First-principles data

- In4NP2As (Pm), neutral antisite As on the N sublattice, 32-atom supercell, referenced to the pure elements: BLYP+D3(BJ) (remark: doubtful: it includes the strain energy of another functional's geometry) formation energy E_f -0.84 eV
- WMo8 (I4/mmm), neutral C interstitial, 27-atom cell, W-rich: DFT (r2SCAN) formation energy E_f 1.74 eV
- Hf2Zr2TaS10 (P-3m1), neutral S vacancy (site 5 of 5), 45-atom cell, from the pure elements: DFT (LDA) (remark: doubtful: it includes the strain energy of another functional's geometry) formation energy E_f 3.98 eV
- ScCu6O8 (Fm-3m), neutral vacant O site, 30-atom supercell, referenced to the pure elements: DFT-PBEsol formation energy E_f 2.18 eV
- Ge2Si (Pmm2), neutral vacant Si site (site 3 of 4), 48-atom supercell, Si-rich conditions: hybrid DFT (HSE06) (remark: doubtful: it includes the strain energy of another functional's geometry) formation energy E_f 3.65 eV
- ZrTa2Ir9 (P4/mmm), neutral interstitial H atom, 24-atom supercell, referenced to the pure elements: BLYP (remark: doubtful: it includes the strain energy of another functional's geometry) formation energy E_f 0.77 eV
- GaAl2N2P (P1), neutral vacant P site (next to 3 Al and 1 Ga), 24-atom supercell, referenced to the pure elements: r2SCAN+rVV10 (remark: doubtful: it includes the strain energy of another functional's geometry) formation energy E_f 2.39 eV
- Mg5Rh6Bi (C2/m), neutral Mg vacancy (site 2 of 3), 36-atom cell, from the pure elements: r2SCAN+D3(BJ) formation energy E_f 4.02 eV
- CsRbAuP (P21/m), neutral interstitial H atom, 32-atom supercell, referenced to the pure elements: DFT (r2SCAN) formation energy E_f 0.84 eV
- Ta7Mo (R-3m), neutral antisite Ta on the Mo sublattice, 32-atom supercell, Mo-rich conditions: PET-MAD-S 1.6 (machine-learned potential) formation energy E_f 0.41 eV
- La4Ge3 (I-43d), neutral vacant La site, 28-atom supercell, Ge-rich conditions: SevenNet-0 (machine-learned potential) formation energy E_f 0.53 eV
- Pd2SnSe3 (P-3), neutral interstitial Ne atom, 36-atom supercell, referenced to the pure elements: hybrid DFT (HSE06) (remark: doubtful: it includes the strain energy of another functional's geometry) formation energy E_f 1.66 eV
- PbCd5S3Se3 (Cm), neutral vacant Se site (site 3 of 3), 36-atom supercell, referenced to the pure elements: MACE-MPA-0 (machine-learned potential) formation energy E_f 2.18 eV
- HfAgZn14 (Amm2), neutral vacant Zn site (next to 2 Ag, 2 Hf and 7 Zn), 32-atom supercell, referenced to the pure elements: DFT-PBEsol formation energy E_f 0.86 eV
- BaSn2Ge2 (I4/mmm), neutral antisite Ge on the Sn sublattice, 25-atom supercell, referenced to the pure elements: rev-vdW-DF2 (remark: doubtful: it includes the strain energy of another functional's geometry) formation energy E_f -0.03 eV
- Ca8Bi5S (I-4), neutral vacant Bi site (site 1 of 2), 28-atom supercell, referenced to the pure elements: hybrid DFT (HSE06) (remark: doubtful: it includes the strain energy of another functional's geometry) formation energy E_f 1.15 eV